strontium calcium titanium oxide SrCaTi2O6 in I-42m, under +1.5% shear between [100] and [001]
functional: vdW-DF2
remark: doubtful
directionally averaged hole effective mass (harmonic mean): 2.296 mₑ

TaNbN2 in Imm2
functional: PBEsol
directionally averaged hole effective mass (harmonic mean): 0.162 mₑ
polycrystalline shear modulus in the Voigt-Reuss-Hill approximation: 260.0 GPa
Hill-averaged Young's modulus: 625.4 GPa
Poisson's ratio from the Hill-averaged bulk and shear moduli: 0.203
speed of sound (longitudinal, polycrystalline): 7.700 km s⁻¹

NiW intermetallic in P4/mmm
functional: PBE
near-Fermi-level density of states (DOS, window half-width ≈ 0.2 eV): 0.960 states/eV per atom

Mg2SnHfO6 in R3
functional: LAK
calculated electronic band gap: 4.42 eV

BiSbSeTe2 in Imm2
functional: r2SCAN
near-Fermi-level density of states (DOS, window half-width ≈ 0.2 eV): 0.601 states/eV per atom

CsP4F13 in I-4, -1.5% uniaxial strain along [001]
functional: PBE
E_strained − E_unstrained: 0.241 meV per atom
tension-positive uniaxial stress: -0.105 GPa

hafnium zirconium niobium oxide HfZrNb2O8 in P-4m2, -3% equibiaxial strain in (001)
functional: PBE
remark: doubtful
near-Fermi-level density of states (DOS, window half-width ≈ 0.4 eV): 0.547 states/eV per atom

sodium lithium gold germanide NaLiAu2Ge2 in Imm2, +0.8% equibiaxial strain in (100)
functional: PET-OMat-S (machine-learned potential)
E_strained − E_unstrained: 0.599 meV per atom
mean in-plane stress σ_∥ (positive = tensile): 0.569 GPa

BC2N in P2221, -2.4% biaxial strain in the (010) plane
functional: r2SCAN
remark: doubtful: it includes the strain energy of another functional's geometry
E_strained − E_unstrained: 25.65 meV per atom

MgLu2Al intermetallic in Fm-3m
functional: vdW-DF-cx
V/N: 22.5 Å³/atom

C15 V2Zr in Fd-3m
functional: LDA
E_form: 0.04 eV atom⁻¹

ordered SnSe0.2Te0.8 in C2/m, in the Pb5SeTe4 lattice
functional: WC
remark: doubtful: the gap is so narrow that the bands may be crossed or inverted
calculated electronic band gap: 0.09 eV

MgO (magnesia) in Fm-3m, uniaxially strained by -0.8% along [111]
functional: rigid-ion Morse (force field)
E_strained − E_unstrained: 0.497 meV per atom
tension-positive uniaxial stress: -2.075 GPa

ordered Zr0.5Ti0.5Si in Pmn21, +0.5% equibiaxial strain in (001)
functional: RPBE
near-Fermi-level density of states (DOS, window half-width ≈ 0.2 eV): 0.298 states/eV per atom

Al2Ga2CdMgO8 in Imm2, uniaxially strained by -1% along [100]
functional: r2SCAN
V/N: 10.4 Å³/atom

GaInNAs in P3m1, +3.6% [1-100] uniaxial strain, lateral dimensions fixed
functional: AM05
total DOS at the Fermi energy: 0.286 states/eV per atom
E_strained − E_unstrained: 4.905 meV per atom
tension-positive uniaxial stress: 2.189 GPa